First-principles data

[ωB97X-D3(BJ)] an intermediate of the gas-phase ligand exchange Co(acac)2 + BH3 → CoH(acac) + BH2OC(CH3)(CHC(CH3)(O)), quartet, with both the old and the new bonds; acac: acetylacetonate: r(B–O) for the bond made in the reaction = 1.55 Å, Mayer bond order (MBO) of the B–O bond created during the reaction = 0.60
[ωB97X-D3(BJ)] gaseous B(OMe)2⁻, singlet, anion of: dimethoxoboron: B(center)–O(ligand) distance = 1.414 Å, angle subtended at B by two O atoms = 106 deg
[B3LYP-D4/C-PCM] intermediate in the aqueous cleavage of the B-O bond of [B(OH)3-OSiH3]⁻ (a cluster model of borosilicate glass) by acid hydrolysis with H3O⁺, 3 further explicit waters, etchant at 1 mol/L, dissociative path; at this point: with the bond broken and nothing in its place: B–O(leaving group) distance = 4.109 Å
[ωB97X-D3(BJ)] transition state of the gas-phase ligand exchange Pt(acac)2 + BH3 → PtH(acac) + BH2OC(CH3)(CHC(CH3)(O)), singlet path; acac: acetylacetonate: B···O separation in the nascent bond = 1.62 Å, B–O Mayer bond order (forming bond) = 0.57